Calculated properties

Crystal & Symmetry & Case & Functional & Remark & Theoretical band gap [eV] & measured \\
\hline
(010)-oriented ZnBi₂O₄ surface & C2/m & 3.4 Å film & HSE12s+SOC & - & 3.31 & - \\
V₉Ir & C2/m & - & BEEF-vdW & - & 0.00 & - \\
PbAl2ZrO6 & P-3m1 & (11-20) surface, 5.2 Å film & HISS+SOC & - & 3.43 & - \\
Ga2MnWO8 & Cmmm & (010) surface, 10.0 Å film & HSEsol & - & 1.93 & - \\
chalcopyrite CdSnAs₂ & I4̄2d & - & PBEsol & - & 0.00 & band gap 0.26 eV (chalcopyrite, 298 K) \\
fluorite-type PtAl2 & Fm-3m & (311) surface, 14.2 Å film & HSE06 & - & 0.00 & bulk PtAl2 (Fm-3m): band gap 0 eV (a metal, no gap) \\
LaHfGe₃ & P6₃/mmc & - & r2SCAN & - & 0.00 & - \\
Y₄PtZn₂Al & R3̄m & - & r2SCAN & - & 0.00 & - \\
Ti₂Ta & P6/mmm & - & HSE06 & - & 0.00 & - \\
(112̄0)-oriented CsMnVCl₆ surface & P312 & 9.5 Å film & PBEsol & doubtful: the gap is so narrow that the bands may be crossed or inverted & 0.03 & - \\
ScHf2NiCu2Al3 & Amm2 & - & r2SCAN & - & 0.00 & - \\
Pt₂Co₅Cu & Cmmm & - & HSE06 & doubtful: it relaxed to a cell whose proportions differ from the given one's by over 8% & 0.00 & - \\